Within PBEsol ΔSCF on r²SCAN+rVV10 geometries, a surface Al atom (bonded to 6 O; 5.5 Å below the adsorbate-free surface's top heavy atom) beside reacted XeF2 (split into Xe (with no bond to the surface) and 2 × F (on Al)) on amorphous Al2O3 with 7.2 F per nm² (coverage 0.90 per nm²) (remark: its lab check passed, but had no case like this; one small patch, and a learned potential made the glass; the surface is metastable, as it has a lower form; its calibration, in a metal, may not carry over; other products may be lower) is found to have a core-level Al 2p3/2 binding energy (from the vacuum level of the adsorbate-free surface, calibrated to one measured line) of 80.58 eV.